| Formula | Space group | Case | Theory | τ_true at shear strain γ = 42% [GPa] |
|---|---|---|---|---|
| tetragonal iridium dioxide | P4₂/mnm | rutile-type, (010)[001] shear, all other stress components relaxed | GGA-PBEsol | 35.2 |